## hydroxylated monoclinic ZrO₂(1̄11) surface (4.5 bridging OH/nm²), surface Zr atom (bonded to 6 O, and to Cl of the adsorbate; 1.7 Å below the adsorbate-free surface's top heavy atom) beside reacted Cl2 (split into Cl (on Zr) and ClHO (with OH from the slab, on Zr)), adsorbed at a surface density of 0.75 × 10¹⁴ per cm²
r2SCAN on r2SCAN+rVV10 geometries results
remark: other products may be lower
net Bader charge of the zirconium atom in the ground state: 2.62 e
QTAIM charge of Zr in the presence of the core hole, including the hole's charge: 2.64 e